Simulation summary

Task: estimate the r2SCAN ΔSCF on r2SCAN+rVV10 geometries result for a surface Ru atom (bonded to H and 9 Ru, and to Si of the adsorbate; 0.1 Å above the adsorbate-free surface's top heavy atom) beside reacted SiH2 (split into SiH (on Ru) and H (on Ru)) on bare Ru(0001) (coverage 0.99 per nm²) (remark: its lab check passed, but had no case like this; other products may be lower).
Answer: binding energy E_b of the ruthenium 3d5/2 level with respect to the Fermi energy after calibration to one experimental line 279.65 eV, Ru 3d5/2 binding energy shift relative to the substrate peak -0.34 eV, initial-state term of ΔE_B(Ru 3d5/2) relative to the substrate line -0.34 eV and relaxation contribution to the Ru 3d5/2 chemical shift with respect to the substrate peak 0.00 eV

Q: What does RPBE give for zirconium mononitride (Fm-3m, cubic) (under (111)[11-2] shear, all other stress components relaxed) (remark: past the first instability in r2SCAN)?
A: The shear stress (true) at 28% applied shear strain is 33.3 GPa, the shear stress (true) at 31.5% applied shear strain is 34.6 GPa, the shear stress (true) at 35% applied shear strain is 35.4 GPa, the shear stress (true) at 38.5% applied shear strain is 35.7 GPa, the shear stress (true) at 42% applied shear strain is 35.9 GPa and the shear stress (true) at 45.5% applied shear strain is 35.7 GPa.

Task: estimate the HSE06 result for an O vacancy near the interface of amorphous HfO2 on amorphous Al2O3 (3.0 Å into the amorphous HfO2 from interface 2, at a site bonded to 2 Hf, Fermi level at the VBM of amorphous HfO2, against O2 molecules) (remark: one site in one model; not checked against measurements).
Answer: formation energy of the +1 charge state 2.48 eV and formation energy of the 0 charge state 6.71 eV

Task: estimate the RPBE//r2SCAN+rVV10 result for the reaction Al(iBu)3 → C12H26Al* + H* (by C-H scission; Al(iBu)3 = triisobutylaluminium) on clean (110) surface of molybdenum (A = 1.54 nm² per cell) (remark: not checked against measurements).
Answer: reaction energy with the products still adsorbed and the surface annealed, referenced to the separated reactants -0.25 eV

Q: What does PBEsol give for Sn on the Co site at the Σ11 (113)[1-10] symmetric tilt grain boundary in fluorite CoSi2 (solute coverage of one atom per 0.94 nm²) (remark: not checked against measurements; the fracture surfaces are metastable)?
A: The ΔW_sep per solute atom (Rice-Wang), as-cleaved solute site, negative for embrittlement is -2.84 eV.

Q: What does r²SCAN give for ZrO2:Ga (Pca2₁, 6.25% cation-site substitution, 1.56% of O sites vacant for charge balance) ((111)-oriented film at +2% biaxial strain, single Zr30Ga2O63 special quasirandom structure) (remark: not checked against measurements; the polar phase is strongly distorted)?
A: The calculated E_g (counting any defect levels) is 4.02 eV.

Task: estimate the HSE06 ΔSCF on r2SCAN geometries result for an O atom (neighbours Ga at 1.87 Å (which has 4 O), Zn at 2.19 Å (4 O), In at 2.31 Å (5 O), In at 2.35 Å (5 O); 2.79 Å from the defect) at an O vacancy (charge +2; the missing O was bonded to 3 In and 1 Zn; nearest metals In at 2.4 Å, In at 2.4 Å, In at 2.4 Å, Zn at 2.9 Å and In at 3.2 Å) in amorphous mixed oxide of indium, gallium and zinc in the atomic proportions 3:1:2 (remark: not checked against measurements; a learned potential made the glass; without the cell's charged background, about 0.2 eV higher per unit of positive charge).
Answer: O 1s XPS binding energy shift vs. the mean over O atoms in the defect-free film 0.30 eV

Task: estimate the r2SCAN-D4//ωB97X-D3(BJ) result for H⁻ formation from gaseous NiPr2 by electron-induced ion-pair dissociation, leaving (CH3)2CHNC(CH3)2⁺ (parent molecule: diisopropylaminyl radical) (remark: not checked against measurements).
Answer: thermodynamic energy threshold E_thr at 0 K 8.48 eV